First-principles data

amorphous indium gallium zinc oxide with an atomic ratio of In:Ga:Zn = 5:1:3, O atom (neighbours Ga at 1.84 Å (which has 4 O), Zn at 1.94 Å (4 O), In at 2.08 Å (5 O); 3.46 Å from the defect) at an O vacancy (charge +2; the missing O was bonded to 3 In and 1 Zn; nearest metals Zn at 2.1 Å, In at 2.5 Å, In at 2.8 Å, In at 2.9 Å and Zn at 3.2 Å); LAK on r²SCAN geometries (remark: such values missed their lab check; a learned potential made the glass; includes a lasting rearrangement of the glass); ¹⁷O NMR quadrupolar coupling parameter C_Q: 3.03 MHz; η (EFG): 0.16
amorphous InGaZnO<sub>4</sub>, O atom (bonded to 1 In and 2 Ga; 3.14 Å from the defect) at an O vacancy (charge 0; the missing O was bonded to 2 In and 1 Ga; nearest metals In at 1.4 Å, Ga at 1.7 Å, In at 2.2 Å, Ga at 3.7 Å and Ga at 3.7 Å); LAK on r²SCAN geometries (remark: such values missed their lab check; a learned potential made the glass); ¹⁷O NMR quadrupolar coupling parameter C_Q: 4.70 MHz